DFT results

- Mo1 V1 Zr1 (Imma, no. 74): r²SCAN volume-specific absorption cross-section σ_abs/V of a small sphere in H₂O (400–700 nm) 9.7 μm²/μm³, volume-specific absorption cross-section σ_abs/V of a small sphere in H₂O (700–1350 nm) 3.3 μm²/μm³
- K2 Mg1 Se4 Zr1 (P2/m, no. 10): r2SCAN+SOC SOC-induced valence-band spin splitting 0.00 meV, α (VB spin splitting) 0.00 eV Å, spin-orbit-induced spin splitting in the conduction band 0.00 meV, SOC-induced spin-splitting parameter α (conduction band) 0.00 eV Å
- Nb1 O3 Tl1 (R-3, no. 148): r2SCAN+rVV10 cell volume per atom 17 A^3/atom
- C7H10N2O6 (C2/c): r2SCAN+rVV10 distance to the convex hull 139 meV atom⁻¹, cohesive energy (E_coh) 4.79 eV atom⁻¹, calculated density 1.79 g/cm3